Computed values

Compound & Symmetry & Case & Functional & Remark & Result & lab value \\
\hline
Hf$_{3}$Zn$_{2}$Ga & P-3m1, No. 164 & - & PET-OMat-S (machine-learned potential) & - & lowest optical phonon at the zone centre (negative if imaginary) 64.72 cm⁻¹ & - \\
CsKBaMnBr6 & P3m1 & - & hybrid DFT (HSE06) & - & net moment 0.5 μB/atom & - \\
HfMoSi2C4 & P3m1 & -1% biaxial strain in the (0001) plane & DFT-PBEsol & doubtful: the average over energy may be far from the value at the Fermi level itself, and can even change the other way & density of states within about 0.2 eV of the Fermi level 0.419 states/eV per atom & - \\
Ti$_{3}$ZnGa$_{3}$Ge$_{2}$ & P-62m, No. 189 & - & HSE12 & - & theoretical band gap 0.0 eV & - \\
Ga$_{3}$NP$_{2}$ & Imm2, No. 44 & +1.6% biaxial strain in the (001) plane & DFT (LDA) & - & theoretical band gap 0.3 eV & - \\
TiMo$_{2}$ & Fd-3m, No. 227 & - & optB88-vdW & - & volume 17 Å³/atom & - \\
ordered GdP$_{0.75}$Sb$_{0.25}$ & Cmmm, No. 65 & - & PET-OMat-S (machine-learned potential) & - & lowest optical phonon at the zone centre (negative if imaginary) 70.14 cm⁻¹ & - \\
BeZn$_{4}$SeTe$_{4}$ & R3m, No. 160 & - & DFT (r2SCAN) & - & hole mass (harmonic mean over directions) 0.285 m_e & - \\
TiMnAl$_{2}$ & P4/mmm, No. 123 & - & MACE-MPA-0 (machine-learned potential) & - & volume 15 Å³/atom & - \\
Ca$_{3}$W$_{2}$N$_{6}$ & I4/mmm, No. 139 & - & DFT (r2SCAN) & - & lowest optical phonon at the zone centre (negative if imaginary) 66.83 cm⁻¹ & - \\
Br6 K2 La1 Rb1 & R3 & +1% isotropic strain within the (0001) plane & DFT (r2SCAN) & - & energy relative to the unstrained cell 0.482 meV/atom; mean in-plane stress, positive in tension 0.187 GPa & - \\
GaAl$_{4}$N$_{2}$P$_{3}$ & I-4m2, No. 119 & -1.2% biaxial strain in the (001) plane & DFT (r2SCAN) & - & strain normal to the (001) plane 1.422 % & - \\
Ag$_{3}$Sb$_{11}$ & Cm, No. 8 & - & PET-OMat-S (machine-learned potential) & - & bulk modulus 24 GPa & - \\
PdNiIn$_{2}$ & Fm-3m, No. 225 & - & DFT-PBEsol & - & volume 16 Å³/atom & - \\
Zn2CuAl & Cmmm & - & PET-OMat-S (machine-learned potential) & - & lowest optical phonon at the zone centre (negative if imaginary) 93.46 cm⁻¹ & - \\
KBaAs & F-43m & - & DFT-PBEsol & - & mean electron mass 0.23 m_e & - \\
BaLaAu$_{2}$As$_{2}$ & P-3m1, No. 164 & - & DFT (r2SCAN) & - & resistivity from phonons at 300 K (in the basal plane) 103.2 μΩ cm; resistivity from phonons at 300 K (along c) 5432 μΩ cm; electron-phonon coupling constant λ 0.827; electrons' mean free path at 300 K 2.294 nm & - \\
Ti$_{4}$SiCN$_{2}$ & Pmm2, No. 25 & - & PET-OMat-S (machine-learned potential) & - & energy of formation -0.8 eV/atom & - \\
monoclinic HfO2 & P21/c & +1% biaxial strain in the (010) plane & PET-OMat-S (machine-learned potential) & - & mean lattice thermal conductivity at 300 K 8.625 W/(m K); mean lattice thermal conductivity at 300 K with a single isotope of each element 8.649 W/(m K) & unstrained HfO2 (monoclinic, P21/c): thermal conductivity 1.14 W/(m K) \\
YSeCl & F-43m, No. 216 & - & rSCAN & - & energy of formation -2.3 eV/atom & - \\
Ti2W3S4Se6 & P3m1 & - & r2SCAN+rVV10 & without LO-TO splitting & top optical phonon 413 cm-1 & - \\
CoAlO3 & R-3 & - & PET-OMat-S (machine-learned potential) & without LO-TO splitting & top optical phonon 710 cm-1 & - \\
SrMgTi$_{2}$N$_{4}$ & P4mm, No. 99 & - & hybrid DFT (HSE06) & - & theoretical smallest direct gap 1.920 eV & - \\
Zr$_{4}$RuCu & Cmmm, No. 65 & -1% biaxial strain in the (100) plane & DFT (r2SCAN) & - & volume 19 Å³/atom & - \\
chalcopyrite LGSe & - & - & DFT-PBEsol & - & lowest optical phonon at the zone centre (negative if imaginary) 66.54 cm⁻¹; mean electronic relative permittivity 5.999; long-wavelength refractive index (mean over directions) 2.449; birefringence (extraordinary less ordinary index) 0.097 & - \\
TiMo3Si2C6 & P3m1 & -1.5% uniaxial strain along [0001] & hybrid DFT (HSE06) & - & density of states within about 0.4 eV of the Fermi level 0.306 states/eV per atom; energy relative to the unstrained cell 2.936 meV/atom; uniaxial stress, positive in tension -5.291 GPa & - \\
Sc$_{2}$Zn$_{3}$Ge & R-3m, No. 166 & - & hybrid DFT (HSE06) & - & volume 17 Å³/atom & - \\
CaSnTe$_{2}$ & P4/mmm, No. 123 & - & WC & doubtful: the gap is so narrow that the bands may be inverted & hole mass (harmonic mean over directions) 0.050 m_e & - \\
Zr2GeC & R-3m & - & DFT-PBEsol & - & lowest optical phonon at the zone centre (negative if imaginary) 124.8 cm⁻¹ & - \\
SrTiPd$_{2}$Al & I-4m2, No. 119 & - & DFT-PBEsol & - & lowest optical phonon at the zone centre (negative if imaginary) 113.9 cm⁻¹; resistivity from phonons at 300 K (in the basal plane) 89.09 μΩ cm; resistivity from phonons at 300 K (along c) 186.6 μΩ cm; electron-phonon coupling constant λ 0.764; electrons' mean free path at 300 K 1.611 nm & - \\
Pt$_{10}$GaSn & P-1, No. 2 & - & DFT-PBEsol & - & volume 15 Å³/atom & - \\
L12 titanium trialuminide & - & - & LAK & - & volume 16 Å³/atom & - \\